Simulation summary

Calculations on Ni substituting for Ag in Au6Ag [P4/mmm] (1 in 4) with DFT-PBEsol yield a density of states within about 0.4 eV of the Fermi level of 0.314 states/eV per atom.

Calculations on a phosphorus-for-sulfur substitution (6-fold site) in ikunolite (Bi$_{4}$S$_{3}$) (1/12 substitution) with HSE06+D3(BJ) (remark: doubtful: it includes the strain energy of another functional's geometry) yield a substitution energy of 1.0 eV.

Calculations on a neutral missing manganese atom in ZrMnGa$_{5}$ intermetallic [P4/mmm] (simulation box of 28 atoms) with DFT-PBEsol (remark: doubtful) yield a density of states within about 0.4 eV of the Fermi level of 0.441 states/eV per atom, a spin polarisation near the Fermi level of -6.54 %, a net spin moment of the cell of 1.934 μB and a largest spin moment on one atom of 1.320 μB.

Calculations on a neutral missing selenium atom (site 2 of 6) in In$_{2}$Ga$_{2}$Se$_{3}$Te [Pm] (32-atom host supercell, chemical potentials taken from the elemental phases) with rVV10 yield a defect formation energy of 2.2 eV.

Calculations on an antiperovskite Sr$_{3}$GeO(001) slab [Pnma] (10.6 Å slab) with DFT-PBEsol yield an electron affinity of 1.9 eV.

With DFT-r2SCAN, we obtain for a neutral missing aluminum atom (next to 10 Al and 2 Cr) in CrAl$_{8}$ intermetallic [I4/mmm] (Cr-rich environment, 27 atoms per supercell) a defect formation energy of 0.8 eV.

With GAM, we obtain for an antimony-for-tellurium substitution in MgZn$_{3}$Se$_{3}$Te [P3m1] (1/4 substitution) (remark: doubtful: it includes the strain energy of another functional's geometry) a substitution energy of 1.4 eV.

Calculations on Ca$_{2}$Hf$_{2}$Ge$_{2}$O$_{9}$Cl [P1] (far configuration) with rev-vdW-DF2 (remark: doubtful: it includes the strain energy of another functional's geometry) yield an interaction energy of the pair (negative for attraction) of -2.324 eV.

Calculations on the (110) surface of HfNbMn$_{2}$ intermetallic [Fm$\bar{3}$m] (6.5 Å slab) with DFT-r2SCAN (remark: doubtful: it includes the strain energy of another functional's geometry) yield a surface energy of 2.1 J/m².

With DFT-PBEsol, we obtain for a neutral Zr vacancy in Zr2TaGe2 [P4/mbm] (40-atom cell) a density of states within about 0.4 eV of the Fermi level of 0.542 states/eV per atom.

Calculations on Sn$_{2}$GeSi$_{5}$ [Cmm2] with DFT-r2SCAN yield a lattice constant a of 8.088 Å, a lattice constant b of 8.110 Å and a lattice constant c of 5.781 Å.

With HSEsol, we obtain for an AcZnAsO(100) slab [P4/nmm] (6.2 Å slab) a computed band gap of 1.1 eV.

With PBEsol+DMFT, we obtain for L10 MnNi [P4/mmm] a largest lasting moment of a d shell in the paramagnet of 3.530 μB and a largest instantaneous moment of a d shell of 3.682 μB.

Calculations on Sr$_{5}$TaSb$_{3}$O$_{15}$ [P3m1] with DFT-r2SCAN (remark: doubtful: the cell and its end members may not have kept one structure) yield an energy of mixing from Sr5Ta4O15 and Sr5Sb4O15 in the P-3m1 structure of -4.697 meV/atom.

Calculations on a neutral magnesium-on-selenium antisite defect (site 2 of 4) in Mg$_{3}$Cd$_{3}$Se$_{4}$Te$_{2}$ [P3m1] (simulation box of 48 atoms) with TASK (remark: doubtful: the moment doesn't fit the electron count, so bands are partly filled on this k-mesh) yield a net spin moment of the cell of 1.89 μB and a largest spin moment on one atom of 0.065 μB.

Calculations on neutral lithium in an interstitial position in lutetium aluminum oxide LuAlO$_{3}$ [Imma] (40-atom host supercell, chemical potentials taken from the elemental phases) with DFT-HSE06 (remark: doubtful: it includes the strain energy of another functional's geometry) yield a defect formation energy of 4.6 eV.